## monoclinic ZnGaInO4 (P2/m, monoclinic), pair made of substitutional Sn on the Ga site and a vacant O site, with its cations ordered, on the O site with 2 Ga + 2 Zn neighbours at a mean 1.99 Å, net spin 1 μB at charge +2 and 0 μB at charge +1
HISS + one-dimensional multiphonon theory with HSE06 coupling results
remark: one charge is never the lowest (negative U); the pair isn't bound at some charges; other routes probably dominate; such values missed their lab check badly, and real capture can be far faster
direct multiphonon capture cross-section at 300 K (electron capture at charge +2): 2.3e-16 cm²
direct multiphonon capture cross-section at 300 K (hole capture at charge +1): 1.6e-20 cm²

## monoclinic HfO2, substitutional Ir on the Hf site, net spin 0 μB at charge +1 and 1 μB at charge 0
HSE06 + one-dimensional multiphonon theory results
remark: the spin is unsure; a lower electronic state was found; the host also self-traps holes; such values missed their lab check badly, and real capture can be far faster
direct multiphonon capture cross-section at 300 K (hole capture at charge 0): 3.2e-16 cm²
direct multiphonon capture cross-section at 150 K (hole capture at charge 0): 3.7e-16 cm²
direct multiphonon capture cross-section at 450 K (hole capture at charge 0): 3e-16 cm²
direct multiphonon capture coefficient at 300 K (hole capture at charge 0): 2.1e-09 cm³/s
activation energy of the capture cross-section near 300 K (hole capture at charge 0): 0.00 eV

## α-GaN, substitutional Ir on the Ga site, net spin 0 μB at charge +2 and 1 μB at charge +1
r2SCAN + one-dimensional multiphonon theory with HSE06 coupling results
remark: from an extrapolated curve; other routes probably dominate; such values missed their lab check badly, and real capture can be far faster
direct multiphonon capture cross-section at 300 K (electron capture at charge +2): 3.7e-18 cm²

## diamond cubic Si (Fd-3m, cubic), Rh at a substitutional site, net spin 0 μB at charge +1 and 1 μB at charge 0
HISS + one-dimensional multiphonon theory with HSE06 coupling results
remark: from an extrapolated curve; other routes probably dominate; such values missed their lab check badly, and real capture can be far faster
direct multiphonon capture cross-section at 300 K (electron capture at charge +1): 9.9e-20 cm²

## 4H-SiC (P63mc), Co on Si's site, on the hexagonal site of Si, net spin 3 μB at charge 0 and 4 μB at charge -1, in a metastable form at charge 0
r2SCAN + one-dimensional multiphonon theory with HSE06 coupling results
remark: the spin is unsure; a lower electronic state was found; from an extrapolated curve; other routes probably dominate; such values missed their lab check badly, and real capture can be far faster
direct multiphonon capture cross-section at 300 K (hole capture at charge -1): 2.2e-15 cm²

## beta-Si3N4, substitutional Ge on the Si site, net spin 0 μB at charge 0 and 1 μB at charge -1
HISS + one-dimensional multiphonon theory with HSE06 coupling results
remark: one charge is never the lowest (negative U); the carrier changes its orbital on the way; from an extrapolated curve; such values missed their lab check badly, and real capture can be far faster
direct multiphonon capture cross-section at 300 K (electron capture at charge 0): 3.9e-18 cm²